crystal	space group	system	functional	result
orthorhombic copper germanium selenide	-	-	DFT (LDA)	DOS within ~0.2 eV of EF 0.152 states/eV per atom
(110) intermetallic CePdIn₄ surface	Cmcm	4.4 Å film	DFT-r2SCAN	DOS within ~0.2 eV of EF 0.796 states/eV per atom; maximum site-projected spin moment 1.058 Bohr magnetons
(101̄0) intermetallic HfZr₂ surface	P6/mmm	17.1 Å film	DFT-r2SCAN	DOS within ~0.2 eV of EF 0.897 states/eV per atom
SrCuGe	I41md	(110) surface, 4.6 Å film	DFT-HSE06	DOS within ~0.2 eV of EF 0.299 states/eV per atom